Calculations on the indium gallium nitride InGaN2 (P3m1) with revPBE yield a hole effective mass (harmonic mean over directions) of 0.183 mₑ.

Calculations on zinc blende GaP (+2% uniaxial strain along [110]) with PW91 yield a hole effective mass (harmonic mean over directions) of 0.212 mₑ. Experimentally, unstrained GaP (F-43m) has a hole mass of 0.6 m_e (single value).

With r2SCAN+D3(BJ), we obtain for chalcopyrite ZnGeP2 (I-42d) (+1.5% uniaxial strain along [001]) a hole effective mass (harmonic mean over directions) of 0.211 mₑ. In the lab, unstrained ZnGeP2 (I-42d) shows a hole mass of 0.5 m_e (260 to 430 K, transport).

With DFT (PBEsol), we obtain for the mercury zinc selenide HgZn5Se6 (Pm) (+2% biaxial strain in the (001) plane) a hole effective mass (harmonic mean over directions) of 0.189 mₑ, an energy relative to the unstrained structure of 6.381 meV per atom and an average of the two in-plane principal stresses (tension taken as positive) of 2.248 GPa.